{"compound": "bare TiN(100)", "system": "reaction [C5H4N]* + Mo(NtBu)2(NMe2)2 → NMe2* + [C5H4N]Mo(NtBu)2(NMe2)* (Mo(NtBu)2(NMe2)2 = bis(tert-butylimido)bis(dimethylamido)molybdenum) at a full inhibitor layer of pyridine (bound by pyridine → C5H4N* + ½ H2; 4.5 per nm²), 1.78 nm² cell", "method": "optB88-vdW//r²SCAN+rVV10", "remark": "not checked against measurements; from a constrained structure, not a true saddle", "transition-state energy (relative to the separated reactants) [eV]": 4.41, "activation barrier (from the adsorbed state) [eV]": 5.37}
{"compound": "InP (indium(III) phosphide)", "space_group": "F-43m", "system": "ordered substitutional alloy with Ga occupying 1/8 of the In sites, neutral In7GaP8 cell of symmetry F-43m, in shear on (111) along [11-2], other stresses relaxed", "method": "RPBE", "true shear stress (at 21% shear strain) [GPa]": 3.69, "true shear stress (at 24.5% shear strain) [GPa]": 3.99, "true shear stress (at 28% shear strain) [GPa]": 4.24, "true shear stress (at 31.5% shear strain) [GPa]": 4.43, "true shear stress (at 35% shear strain) [GPa]": 4.55, "true shear stress (at 38.5% shear strain) [GPa]": 4.55}
{"compound": "fully H-covered Si(111) (one terminal H per top Si)", "system": "surface Si atom (bonded to 4 Si, and to Ru of the adsorbate; 0.8 Å below the adsorbate-free surface's top heavy atom) beside reacted RuO4 (split into Ru (on Si), 2 × OH (with H from the slab, on Si) and 2 × O (on Si)), coverage 0.87 per nm²", "method": "r²SCAN on r²SCAN+rVV10 geometries", "remark": "other products may be lower", "Bader charge of Si (ground state) [e]": 0.85, "Bader charge of Si (with the core hole, counting its charge) [e]": -1.59}
{"compound": "a-Si3N4 surface bearing 4.3 NH2 groups and 4.3 NH groups per nm²", "system": "reaction NH2* + HCOOH → O2CH* + NH3, 1.16 nm² cell", "method": "HSE06-D3(BJ)//r²SCAN+rVV10", "remark": "r2SCAN+rVV10 missed its lab check on barriers; its edge-sharing tetrahedra may be unusually reactive; one patch of a glass that a learned potential made; the slab has a lower form", "activation barrier (from the adsorbed state) [eV]": 1.00, "transition-state energy (relative to the separated reactants) [eV]": -0.04}
{"compound": "a-Al2O3 (7.2 OH/nm²)", "system": "WF6 adsorbed on a full inhibitor layer of acetic acid (bound by AcOH + OH* → C2H3O2* + H2O; 5.4 per nm²), 1.11 nm² cell", "method": "optB88-vdW//r²SCAN+rVV10", "remark": "not checked against measurements; one patch of a glass that a learned potential made; the reference layer relaxed to a lower form; the slab has a lower form", "molecular adsorption energy (negative if bound) [eV]": -0.45}
{"compound": "the reaction CO* → C* + O* on Ir(111) precovered with 3.9 C per nm²", "system": "1.03 nm² cell", "method": "optB88-vdW//rev-vdW-DF2", "remark": "not checked against measurements; the search may have missed a lower arrangement of the layer", "reaction energy (each species adsorbed separately) [eV]": 2.43}
{"compound": "perovskite phase of BaTiO3", "system": "(111) film at 0% biaxial strain, space group Cm", "method": "DFT-PBEsol", "remark": "not checked against measurements; functionals give different space groups", "strain energy relative to the stress-free cell [meV per formula unit]": 0.1, "mean in-plane stress (positive if tensile) [GPa]": -0.1}
{"compound": "monoclinic zirconium oxide", "system": "C_{O}, charge +3, spin 1/2, on the O site with 3 Zr at a mean 2.09 Å, about C1 symmetry, nucleus: Zr with 6 O at 2.03 to 2.32 Å and 1 C at 2.48 Å, 2.48 Å from the atom with the most spin", "method": "r²SCAN on HSE06 geometries", "remark": "the isotropic part is numerically unsure by about 3 MHz; the isotropic part lacks core polarization; in a test radical the isotropic part was over 25% off the all-electron value", "isotropic ⁹¹Zr hyperfine coupling a [MHz]": -35.2}
{"compound": "AbA-BaB-stacked bilayer of Janus H-WSTe (Te-W-S, bottom to top) on MoSe2", "system": "sites lettered from the bottom, anions in capitals, strained to a common lattice", "method": "HSE06 on r²SCAN+rVV10 geometries", "remark": "not checked against measurements", "calculated band gap [eV]": 0.83}
{"compound": "gas-phase dissociation GaH2(NEt2)⁺ → GaH2⁺ + NEt2", "method": "ωB97M-V//ωB97X-D3(BJ)", "remark": "not checked against measurements", "dissociation energy at 0 K [eV]": 2.61}
{"compound": "MoOCl4 on 1 ML fcc-site H preadsorbed on Co(0001)", "system": "coverage 1.19 per nm², intact", "method": "r²SCAN+rVV10", "net Bader charge on the adsorbate [e]": -0.52, "work function change on adsorption [eV]": 1.69, "magnitude of the adsorbate's Hirshfeld spin moment [μB]": 0.60}
{"compound": "one Rh atom on free-standing monolayer 1T-PtS2 with two S vacancies, one in each face and as close as they can be", "method": "r²SCAN+rVV10", "remark": "not checked against measurements; the empty opening is metastable", "barrier to pass through the sheet from where it lands [eV]": 1.90}
{"compound": "Nb on Hf's site beside a vacancy of S in free-standing monolayer 1T-HfS2", "method": "dielectric-dependent range-separated hybrid r²SCAN", "remark": "such values missed their lab check", "transition level above valence band (+2/+1) [eV]": 1.50, "transition level below conduction band (+2/+1) [eV]": 1.56, "transition level relative to the vacuum level (+2/+1) [eV]": -6.00, "transition level above valence band (+1/0) [eV]": 1.99, "transition level below conduction band (+1/0) [eV]": 1.06, "transition level relative to the vacuum level (+1/0) [eV]": -5.50}
{"compound": "clean W(110) single-crystal surface", "system": "ordered monolayer of the alcohol C12H26O (R-OH → RO* + ½ H2, R = dodecyl), 4.72 molecules per nm², 1 per cell", "method": "optB88-vdW on rev-vdW-DF2 geometries", "remark": "not checked against measurements; noisy by about 0.05 eV", "work function of the uncoated surface [eV]": 5.07}
{"compound": "amorphous In-Ga-Zn-O (In:Ga:Zn = 2:1:3)", "system": "Zn atom (bonded to 4 O; to 5 O without the defect; 2.34 Å from the defect) at interstitial H (charge +1; as a hydroxyl; nearest metals Zn at 2.3 Å, Zn at 2.3 Å, Zn at 2.7 Å, Zn at 2.7 Å and Ga at 2.8 Å)", "method": "DFT-r2SCAN", "remark": "not checked against measurements; a learned potential made the glass; without the cell's charged background, about 0.2 eV higher per unit of positive charge; with the core hole its sign may differ", "initial-state Zn 1s binding-energy shift (relative to its element's mean in the defect-free film) [eV]": -0.29, "initial-state Zn 1s binding-energy shift (relative to the same atom without the defect) [eV]": 0.14}
{"compound": "otherwise Cl-passivated Ge(001)-2×1 surface", "system": "reaction Si2H6(g) → Si2H5* + H* (dissociative adsorption) at the two atoms of one dimer (bare Ge and bare Ge), 2.56 nm² cell", "method": "r²SCAN+rVV10", "remark": "not checked against measurements", "adsorption energy before reaction (negative if bound) [eV]": -0.95, "reaction energy (from the separated reactants to the product) [eV]": -1.82}